Simulation summary

AM05 predicts that HgTi2N2 [P4mm] (at 15 GPa) has a D(E) averaged from about 0.2 eV below to about 0.2 eV above EF of 0.383 states/eV per atom.